Q: What does transition-state theory on optB88-vdW//r2SCAN+rVV10 give for the reaction C-H* + RuO4 → C-(RuO4·H)* at a full inhibitor layer of (dimethylamino)trimethylsilane (bound by SiMe3(NMe2) + H* → SiC3H9* + C2H7N; 0.7 per nm²) on methylated amorphous SiO$_2$ with 2.8 × 10¹⁴ Si-CH$_3$/cm² and 1.4 × 10¹⁴ OH/cm² (SiOCH model) (A = 1.45 nm², P = 10 Pa) (remark: not checked against measurements; one patch of a glass that a learned potential made; the product can fall back, so it assumes a further step that takes 1 s; the slab may have a lower form; with estimated vibrations)?
A: The log10 of the net rate per site in s⁻¹, ignoring competing reactions (150 °C) is -7.5, the log10 of the net rate per site in s⁻¹, ignoring competing reactions (250 °C) is -6.8 and the log10 of the net rate per site in s⁻¹, ignoring competing reactions (350 °C) is -7.7.

Task: estimate the HSE06 on r2SCAN geometries result for an H atom (of a hydroxyl; nearest O at 0.983 and 1.90 Å; its O has Ga at 1.85 Å (which has 4 O), In at 2.22 Å (5 O)) at interstitial H (charge -1; as a hydroxyl; nearest metals Ga at 2.3 Å, In at 2.6 Å, Zn at 3.0 Å, Ga at 3.1 Å and In at 3.1 Å) in low-density a-InGaZnO$_4$ model with ρ = 4.75 g·cm⁻³ (remark: such values missed their lab check, which had only other elements; a learned potential made the glass; metals trap two of the electrons, and in HSE06 such forms are almost never as stable as charge +1).
Answer: quadrupole coupling C_Q of ²H 0.241 MHz and field-gradient asymmetry η 0.10